Calculated properties

Within HSE06 hybrid DFT, Na3H2F (space group C2/c) is found to have a calculated smallest direct gap of 5.48 eV and a calculated fundamental gap including spin–orbit effects of 5.21 eV.
AgGa<sub>4</sub>Se<sub>7</sub> (space group Pmn2<sub>1</sub>) was studied in HSE06 hybrid DFT, where its calculated smallest direct gap equals 0.82 eV.
Within HSE06 hybrid DFT, GdY<sub>15</sub>O<sub>24</sub> (space group C2) is found to have a calculated smallest direct gap of 5.62 eV.
SrBiO2Br (space group Cmcm) was studied in HSE06 hybrid DFT, where its calculated smallest direct gap equals 4.51 eV, its calculated fundamental gap including spin–orbit effects equals 4.04 eV and its calculated minimum vertical band gap in the presence of SOC equals 4.18 eV.
Within HSE06 hybrid DFT, Rb4PdSi2O7 (space group P-1) is found to have a calculated smallest direct gap of 4.14 eV and a calculated fundamental gap including spin–orbit effects of 3.99 eV.
Mg6HfS8 (space group Fm-3m) was studied in HSE06 hybrid DFT, where its calculated smallest direct gap equals 3.40 eV, its calculated fundamental gap including spin–orbit effects equals 3.30 eV and its calculated minimum vertical band gap in the presence of SOC equals 3.30 eV.
SrAlF<sub>5</sub> (strontium pentafluoroaluminate) (space group C2/c) was studied in HSE06 hybrid DFT, where its calculated smallest direct gap equals 9.30 eV and its calculated fundamental gap including spin–orbit effects equals 9.30 eV.
Ba<sub>2</sub>CaWN<sub>4</sub> (space group Pmmn) was studied in HSE06 hybrid DFT, where its calculated smallest direct gap equals 2.56 eV, its calculated fundamental gap including spin–orbit effects equals 2.33 eV and its calculated minimum vertical band gap in the presence of SOC equals 2.56 eV.
Within HSE06 hybrid DFT, KNaAuP (space group P2<sub>1</sub>/m) is found to have a calculated smallest direct gap of 1.36 eV, a calculated fundamental gap including spin–orbit effects of 1.02 eV and a calculated minimum vertical band gap in the presence of SOC of 1.27 eV.
Within HSE06 hybrid DFT, Rb2PbCe2S6 (space group No. 12) is found to have a calculated smallest direct gap of 1.90 eV, a calculated fundamental gap including spin–orbit effects of 1.74 eV and a calculated minimum vertical band gap in the presence of SOC of 1.76 eV.
Within HSE06 hybrid DFT, CrF<sub>5</sub> (chromium(V) fluoride) (space group C2/c) is found to have a calculated smallest direct gap of 2.48 eV.
Within GW (G0W0 from r2SCAN), okayamalite (Ca<sub>2</sub>SiB<sub>2</sub>O<sub>7</sub>) is found to have a calculated smallest direct gap of 9.24 eV, a Z<sub>VBM</sub> of 0.81 and a spectral weight of the quasiparticle peak at the CBM of 0.86.
Within r2SCAN+rVV10, C<sub>8</sub>H<sub>8</sub>N<sub>2</sub>OS (space group P-1) is found to have a calculated smallest direct gap of 3.03 eV.
Within HSE06 hybrid DFT, Cs3LiPa2Se6 (space group C2/m) is found to have a calculated smallest direct gap of 2.23 eV.
Within HSE06 hybrid DFT, AgRhSe<sub>2</sub> (space group P6<sub>3</sub>/mmc) is found to have a calculated smallest direct gap of 1.45 eV and a calculated fundamental gap including spin–orbit effects of 0.78 eV.
Within r2SCAN+U, Ru-1212 (Sr<sub>2</sub>EuCu<sub>2</sub>RuO<sub>8</sub>) (space group P4/mmm) is found to have a calculated smallest direct gap of 0.59 eV.
Within HSE06 hybrid DFT, C<sub>3</sub>H<sub>9</sub>NOSi (space group P2<sub>1</sub>/c) is found to have a calculated smallest direct gap of 5.86 eV and a calculated fundamental gap including spin–orbit effects of 5.83 eV.
CaY<sub>2</sub>SnO<sub>6</sub> (space group R-3) was studied in HSE06 hybrid DFT, where its calculated smallest direct gap equals 5.96 eV, its calculated fundamental gap including spin–orbit effects equals 5.69 eV and its calculated minimum vertical band gap in the presence of SOC equals 5.95 eV.
CsRuS<sub>2</sub> (space group C2/m) was studied in HSE06 hybrid DFT, where its calculated smallest direct gap equals 1.25 eV.
Within HSE06 hybrid DFT, Y<sub>3</sub>Bi<sub>5</sub>O<sub>12</sub> (space group I-43m) is found to have a calculated smallest direct gap of 3.89 eV, a calculated fundamental gap including spin–orbit effects of 3.80 eV and a calculated minimum vertical band gap in the presence of SOC of 3.81 eV.
Within r2SCAN+U, Cu<sub>3</sub>Fe<sub>2</sub>(SeO<sub>3</sub>)<sub>6</sub> (space group P2<sub>1</sub>/c) is found to have a calculated smallest direct gap of 1.33 eV.
Within r2SCAN meta-GGA, Sr<sub>2</sub>PaVS<sub>6</sub> (space group P2<sub>1</sub>/c) is found to have a calculated smallest direct gap of 0.59 eV and a calculated fundamental gap including spin–orbit effects of 0.42 eV.
Within HSE06 hybrid DFT, Ag<sub>3</sub>InF<sub>7</sub> (space group Cm) is found to have a calculated smallest direct gap of 0.56 eV.
Fr<sub>2</sub>NaVCl<sub>6</sub> (space group Fm-3m) was studied in HSE06 hybrid DFT, where its calculated smallest direct gap equals 3.09 eV and its calculated fundamental gap including spin–orbit effects equals 2.99 eV.
Within HSE06 hybrid DFT, MnPt<sub>3</sub>Se<sub>8</sub> (space group R-3m) is found to have a calculated smallest direct gap of 0.58 eV.
Within HSE06 hybrid DFT, BaSr<sub>2</sub>Np<sub>3</sub>N<sub>8</sub> (space group R3m) is found to have a calculated smallest direct gap of 1.94 eV.
Within HSE06 hybrid DFT, RbMn(NO<sub>2</sub>)<sub>3</sub> (space group R3) is found to have a calculated smallest direct gap of 3.99 eV.
Within HSE06 hybrid DFT, KLiSeF<sub>6</sub> (space group P312) is found to have a calculated smallest direct gap of 5.81 eV and a calculated fundamental gap including spin–orbit effects of 5.63 eV.
Within HSE06 hybrid DFT, Ag<sub>3</sub>Mg<sub>2</sub>SbO<sub>6</sub> (space group P3<sub>1</sub>12) is found to have a calculated smallest direct gap of 2.35 eV, a calculated fundamental gap including spin–orbit effects of 2.34 eV and a calculated minimum vertical band gap in the presence of SOC of 2.34 eV.
Ag<sub>2</sub>Mg<sub>2</sub>TeO<sub>6</sub> (space group C2/m) was studied in GW (G0W0 from r2SCAN), where its calculated smallest direct gap equals 3.40 eV, its Z<sub>VBM</sub> equals 0.77, its spectral weight of the quasiparticle peak at the CBM equals 0.81, its calculated fundamental gap including spin–orbit effects equals 3.18 eV and its calculated minimum vertical band gap in the presence of SOC equals 3.38 eV.
K<sub>2</sub>ScUTe<sub>4</sub> (space group P2/m) was studied in HSE06 hybrid DFT, where its calculated smallest direct gap equals 1.08 eV.
ordered Ba<sub>0.5</sub>Sr<sub>0.25</sub>Ca<sub>0.25</sub>S (space group P2/m) was studied in HSE06 hybrid DFT, where its calculated smallest direct gap equals 3.12 eV and its calculated fundamental gap including spin–orbit effects equals 3.06 eV.